Simulation summary

NH2 adsorbed on GaN(0001), with NH2 on three in four of the top Ga atoms and NH3 on the rest, coverage 0.95 per nm², intact | rev-vdW-DF2//r²SCAN+rVV10 (remark: not checked against measurements; the slab has an unscreened polarization field) | E_slab+ads − E_slab − E_ads,free -0.30 eV
gaseous BBr | PBE0-D3(BJ) | electric dipole moment 1.50 D | energy of the highest occupied molecular orbital -7.40 eV | calculated energy difference between the LUMO and the HOMO 5.30 eV | ZPE 4.1 kJ/mol | standard molar entropy S°_m(298 K) 225 J/(mol K) | harmonic frequency of the mode with the highest IR intensity 689 cm^-1
cubic Cu (Fm-3m), free-standing [110] nanowire (d = 0.63 nm), 7 atoms per repeat, 300 K, current along the wire | RPBE on rescaled r²SCAN geometries (remark: not checked against measurements) | conductance in the ballistic limit 5.95 G₀ | G_ballistic/A 1.38 ×10¹⁵ S/m² | specific ballistic conductance (G/A) divided by its bulk value 1.23 | conductivity relative to bulk at the same constant relaxation time 1.15
methylated amorphous SiO2 as a model for SiOCH, with 2.8 Si–CH3 nm⁻² and 1.4 OH nm⁻², tetrakis(ethylmethylamido)hafnium adsorbed, 1.45 nm² cell | r²SCAN+rVV10 (remark: one patch of a glass that a learned potential made; the slab may have a lower form) | d(N_ads–H_surf), shortest 1.63 Å | adsorption-induced elongation of the molecule's longest-stretched Hf-N bond 4 % | net Bader charge on the adsorbed molecule 0.10 e
Ir(111) with adsorbed SiHF3 | optB88-vdW//rev-vdW-DF2 (remark: the same calculation in rev-vdW-DF2 missed its lab check on binding energies) | ΔG of adsorption at 200 °C and a pressure of 10 Pa, harmonic adsorbate model 0.80 eV | ΔG of adsorption at 300 °C and a pressure of 10 Pa, harmonic adsorbate model 1.01 eV | ΔG of adsorption at 400 °C and a pressure of 10 Pa, harmonic adsorbate model 1.22 eV
a-Ga2O3, O atom (bonded to 3 Ga; 3.75 Å from the defect) at an O vacancy holding one H (charge -1; as H on metal; the missing O was bonded to 3 Ga; nearest metals Ga at 1.7 Å, Ga at 1.9 Å, Ga at 2.2 Å, Ga at 2.7 Å and Ga at 3.2 Å) | r2SCAN (remark: such values missed their lab check; a learned potential made the glass; metals trap two of the electrons, and in HSE06 such forms are almost never as stable as charge +1) | ¹⁷O quadrupole coupling C_Q (eQV_zz/h) 3.45 MHz | electric-field-gradient (EFG) asymmetry η 0.69
amorphous Ga-Zn-O with Ga:Zn = 1:5, O vacancy (charge +1; the missing O was bonded to 1 Ga and 3 Zn; nearest metals Ga at 1.7 Å, Zn at 1.9 Å, Zn at 2.5 Å, Zn at 2.7 Å and Ga at 3.2 Å) | HSE06 (remark: not checked against measurements; a learned potential made the glass) | energy above the average of the two neighbouring charge states (positive values indicate a form that is never stable) 0.39 eV
Ta(110)-supported Mo6 cluster, lowest form found, unreacted with the surface | PBEsol (remark: the same calculation in r2SCAN+rVV10 missed its lab check) | average adatom–adatom binding energy per atom of the cluster, isolated-adatom reference (positive = attractive) 0.65 eV | dissociation energy for loss of one atom as an isolated adatom 1.00 eV | energy per atom relative to the bulk metal 0.64 eV | cluster binding energy per atom with respect to atoms in vacuum (> 0 if bound) 6.48 eV | fragmentation energy, N → 4 + 2 atoms, both fragments adsorbed 1.05 eV | fragmentation energy, N → 3 + 3 atoms, both fragments adsorbed 1.35 eV
cubic AlCo (Pm-3m), random vacancies on the Co sublattice, 11.8 per 100 lattice sites, or 24% of the Co sites | PBEsol | typical Co–Co NN distance 2.75 Å | typical nearest-neighbor distance from Co to Al 2.40 Å | typical Al–Al NN distance 2.74 Å
β-Si3N4 (0001) surface without adsorbates, surface N atom (bonded to 2 Si, and to C of the adsorbate; 0.3 Å below the adsorbate-free surface's top heavy atom; one of 2 alike) beside intact adsorbed aniline, coverage 0.67 per nm² | r²SCAN on r²SCAN+rVV10 geometries (remark: the surface is metastable, as it has a lower form) | Bader atomic charge q(N) in the electronic ground state -1.91 e | Bader charge on N in the core-hole state, including the charge of the hole -1.52 e | peak-to-peak variation of the initial-state nitrogen 1s shift among like atoms 0.31 eV
surface reaction Al(CH3)3* + RhCl3* ⟶ Al(CH3)3Cl* + RhCl2* on the Al/Rh-terminated RhAl(110) slab | harmonic transition-state theory on r²SCAN+rVV10//rev-vdW-DF2 (remark: the same calculation in rev-vdW-DF2 missed its lab check on barriers; close to its periodic image, so may depend on the cell's size; further bonds break past the saddle) | log10(kf/s⁻¹) at 200 °C, per site at unit coverages 9.7 | log10(kf/s⁻¹) at 300 °C, per site at unit coverages 10.0 | log10(kf/s⁻¹) at 400 °C, per site at unit coverages 10.3
cubic PdSc2 (Fd-3m), r2SCAN structure | HSE06 (remark: it has a gap, or nearly one, in some functional, so may be no metal) | specific Sharvin conductance, (001) plane 0.254 ×10¹⁵ S/m² | specific Sharvin conductance, (110) plane 0.253 ×10¹⁵ S/m² | specific Sharvin conductance, (111) plane 0.258 ×10¹⁵ S/m²
amorphous In-Ga-Zn oxide (In:Ga:Zn = 1:2:1), O atom (neighbours Ga at 1.85 Å (which has 4 O), Zn at 1.95 Å (4 O), In at 2.09 Å (4 O); 3.35 Å from the defect) at an O vacancy (charge 0; the missing O was bonded to 1 In, 2 Ga and 1 Zn; nearest metals Ga at 1.6 Å, In at 1.6 Å, Zn at 1.9 Å, Ga at 3.2 Å and Ga at 3.2 Å) | LAK on r²SCAN geometries (remark: such values missed their lab check; a learned potential made the glass; includes a lasting rearrangement of the glass) | ¹⁷O quadrupole coupling C_Q (eQV_zz/h) 4.74 MHz | electric-field-gradient (EFG) asymmetry η 0.44
melt-quenched amorphous InGaZnO4 (quench rate 3 K/ps), Ga atom (neighbours O at 1.87, 1.90, 1.96, 1.96 and 2.02 Å; nearest metal In at 2.95 Å; 4.26 Å from the defect) at interstitial H (charge 0; as H on metal; nearest metals Zn at 1.8 Å, Ga at 2.7 Å, Zn at 2.8 Å, Ga at 3.1 Å and Ga at 3.2 Å) | LAK on r²SCAN geometries (remark: a learned potential made the glass; this form is never the stable one in HSE06) | spin-up minus spin-down s-electron count in the atomic PAW sphere 0.000 electrons | p component of the local spin magnetization in the PAW sphere 0.002 electrons | local d spin magnetization in the PAW sphere 0.002 electrons
Pt(111) with adsorbed PtF5 | detailed balance with unit sticking on RPBE//rev-vdW-DF2 (remark: the same calculation in rev-vdW-DF2 missed its lab check on binding energies) | lg(k_des/s⁻¹) at T = 200 °C -5.0 | lg(k_des/s⁻¹) at T = 300 °C -1.1 | lg(k_des/s⁻¹) at T = 400 °C 1.7
O2* dissociation to 2 O* on Ru(0001) pre-covered with 11.8 O atoms/nm², 1.02 nm² cell | r²SCAN+rVV10//rev-vdW-DF2 (remark: the same calculation in rev-vdW-DF2 missed its lab check on clean surfaces' barriers) | forward barrier Ea,fwd, referenced to the adsorbed reactant 0.25 eV | reverse activation barrier from the separately adsorbed products 3.09 eV
loss of one H atom from adsorbed Si2H6 to the Mo(110) surface, leaving SiH3SiH2* and H*, at a chlorine precoverage of 5.3 atoms per nm², 1.12 nm² cell | RPBE//rev-vdW-DF2 (remark: not checked against measurements; an adsorbate has partly split; it may split as it lands; the layer rearranges into a higher form than its reference, and a lower one may exist; an adsorbed state may be short-lived) | reaction energy relative to isolated adsorbed species, without coadsorbate interactions 0.17 eV
diamond cubic Si, Cl at an interstitial site (Cl_i), net spin 0 μB at charge +1 and 1 μB at charge 0 | HISS (remark: depends on the cell's size; such barriers missed their lab check, and real ones can be far lower) | nonradiative electron capture barrier in the Marcus approximation, charge state +1 before capture 0.01 eV
Σ83 (735)[11-2] symmetric tilt grain boundary in rock-salt HfN | PBEsol (remark: not checked against measurements) | separation work 3.32 J/m^2
the reaction Al(CH3CH(CH2)CH3)(Cp)* → Al(Cp)* + CH3CH(CH2)CH3* on Al-terminated Al3Ta(110) | r²SCAN+rVV10//rev-vdW-DF2 (remark: this method puts whole depositions too far uphill) | reaction energy relative to isolated adsorbed species, without coadsorbate interactions 0.28 eV
free-standing ZrO2 slab (parent phase: monoclinic P21/c, orientation: (001), cation layers: 8), in-plane lattice relaxed, with areas as cut, bare | r²SCAN+rVV10 (remark: not checked against measurements; the k-mesh can miss a band edge) | IP (average of both sides) 7.71 eV | mean electron affinity of the two faces 3.50 eV | calculated energy band gap (counting any surface states) 4.21 eV
a free-standing (110) film of 12 cation layers cut from anatase (I41/amd) TiO2, with 1 H2O taken up on each face per 25 Å² cell | one-shot HSE06 on r²SCAN+rVV10 orbitals and geometries (remark: the same calculation in r2SCAN+rVV10 missed its lab check) | γ_surf (mean of both faces, relative to the crystal and free H2O at 0 K) 0.33 J/m^2 | binding energy per adsorbed H2O relative to the pristine film (negative for favorable binding) -1.412 eV
gaseous HfCp(NMe2)⁻, doublet, anion of: (cyclopentadienyl)(dimethylamido)hafnium | ωB97X-D3(BJ) | charge on the Hf atom from Hirshfeld population analysis (HPA) 0.02 e | Hirshfeld charge of the cyclopentadienyl ligand -0.56 e | Hirshfeld charge on the NMe2 ligand -0.47 e | Hirshfeld spin population on the Hf atom 0.79 | Hirshfeld spin population on the Cp ligand 0.21 | Hirshfeld ρ_spin(NMe₂) 0.00
bare W(110) surface, reaction Ta(NtBu)(NMe2)3 → C10H26N4Ta* + H* (by C-H scission; Ta(NtBu)(NMe2)3 = (tert-butylimido)tris(dimethylamido)tantalum) at a full inhibitor layer of (dimethylamino)trimethylsilane (bound by SiMe3(NMe2) → SiC5H14N* + ½ H2; 2.0 per nm²), 1.48 nm² cell, gas at 10 Pa | transition-state theory on optB88-vdW//r²SCAN+rVV10 (remark: not checked against measurements; the inhibitors move aside, over an unknown barrier; with estimated vibrations) | Arrhenius activation energy at 250 °C, relative to the adsorbed state 1.35 eV | decadic logarithm of the rate coefficient in s⁻¹ for reaction out of the adsorbed state at 250 °C -3.8 | log10 of the reverse rate constant in s⁻¹ at 250 °C 2.6 | decadic logarithm of the reaction probability per incident molecule at 250 °C -15.3
a C dangling bond (backed by three Si) with added H near the interface of SiO2 on the polar faces of 4H-SiC, 0.9 Å into the 4H-SiC from interface 2, the C face, (000-1), of 4H-SiC against SiO2 | HISS (remark: one site in one model; a lower structure may be missing; the same calculation in HSE06 missed its lab check) | energy change on passivation with the atomic chemical potential set by H2 molecules and the Fermi level at the center of the 4H-SiC bandgap (negative if energy is released) -2.18 eV
conversion of Al(CH3CH(CH2)CH3)Cl2(ad) to Al(CH3CH(CH2)CH3)Cl(ad) + Cl(ad) on the mixed Al/Ir termination of IrAl(110) | rev-vdW-DF2 (remark: this method puts whole depositions too far uphill) | reaction energy relative to isolated adsorbed species, without coadsorbate interactions 0.11 eV
non-crystalline In–Ga–Zn oxide with [In]:[Ga]:[Zn] = 2:1:1, O atom (bonded to 2 In and 2 Ga; 3.18 Å from the defect) at interstitial H (charge +1; as a hydroxyl; nearest metals In at 2.6 Å, In at 2.8 Å, Ga at 2.8 Å, In at 2.9 Å and Ga at 3.1 Å) | r2SCAN (remark: such values missed their lab check; a learned potential made the glass) | ¹⁷O quadrupole coupling C_Q (eQV_zz/h) 2.28 MHz | electric-field-gradient (EFG) asymmetry η 0.47
the aqueous cleavage of the Si-As bond of SiH2(OH)-AsH2 (a cluster model of arsenic-doped silicon) by water, 3 further explicit waters, in pure water, direct path with no adduct | ωB97M-V/SMD//B3LYP-D4 (remark: this method missed its lab check) | ΔG(separated reactants → reactant complex) at 25 °C 15.7 kJ/mol | ΔG(separated reactants → TS1) at 25 °C for Si–As cleavage with Si–O formation and H transfer 77.1 kJ/mol | free energy at 25 °C of the bond-cleaved intermediate with a new group on the centre, relative to the isolated reactants 51.6 kJ/mol | product-complex free energy at 25 °C, referenced to the free reactants -59.5 kJ/mol
[Cu(C6H5N3)(H2O)2]⁺ in aqueous solution, distorted T-shaped, singlet, ligand bound by 1 ring N, protonated at ring N; ligand, in any protonation state: benzotriazole | ωB97M-V/SMD//B3LYP-D4 with no outer waters | Cu–N(ring) Wiberg bond index 0.27 | lowest Cu–O(H2O) WBI 0.07 | highest WBI among the Cu–H2O bonds 0.16
h-BN (P63/mmc), Li on B's site | DD-RSH-CAM | zero-phonon line for electron capture in charge state 0 3.58 eV | Franck-Condon shift dFC for capture of an electron by a center of charge 0 0.72 eV | mean energy of the phonons coupled to electron capture by a center of charge 0 125 meV | lower bound on the HR factor for electron capture at charge 0 5.8 | classical nonradiative multiphonon (NMP) barrier for electron capture in charge state 0 2.84 eV | peak photon energy emitted if electron capture by the 0 charge state is radiative 2.86 eV
atomic O adsorbed on GaAs(100)-(2×2), ending in As-S pairs, coverage 0.78 per nm² | HSE06-D3//r²SCAN+rVV10 (remark: not checked against measurements; a bond of the surface opens) | E_slab+ads − E_slab − E_ads,free -4.74 eV | adsorption energy relative to ½ O2 -2.02 eV
gaseous RhCp(SMe2), name: (cyclopentadienyl)(dimethyl sulfide)rhodium | B2GP-PLYP-D3(BJ)//ωB97X-D3(BJ) (remark: a ground state's spin is unsure) | S–T gap E_singlet − E_triplet (without ZPVE) -0.13 eV